DFT (r2SCAN) gives α-DyAl3 an elastic tensor component C11 of 156 GPa, an elastic tensor component C12 of 36.0 GPa, an elastic tensor component C13 of 40.8 GPa, an elastic tensor component C33 of 187 GPa and an elastic tensor component C44 of 78.7 GPa.